First-principles data

NbGeSb [P4/nmm] by linear response in PBEsol => EPC constant λ 0.14
CaOsB [No. 129] by linear response in PBEsol => EPC constant λ 0.41
YBeBr [No. 164] by linear response in PBEsol => EPC constant λ 0.63
B2 ScCd [No. 221] by linear response in PBEsol => EPC constant λ 0.25
Tc<sub>2</sub>OsC [No. 187] by linear response in PBEsol => EPC constant λ 0.38
MgSn<sub>3</sub>SbTe<sub>3</sub> [No. 221] by linear response in PBEsol => EPC constant λ 0.39
CsCl-type CaPd [Pm-3m] by linear response in PBEsol => EPC constant λ 0.14
Y<sub>2</sub>C<sub>2</sub>HBr [No. 8] by linear response in r²SCAN => EPC constant λ 0.81
LuYRh<sub>2</sub> [No. 225] by linear response in PBEsol => EPC constant λ 0.09
Li<sub>3</sub>Ge [No. 225] by linear response in PBEsol => EPC constant λ 0.45
La2GaAl2Sn [Imm2] by linear response in PBEsol => EPC constant λ 0.43
LaAu [No. 63] by linear response in PBEsol => EPC constant λ 0.35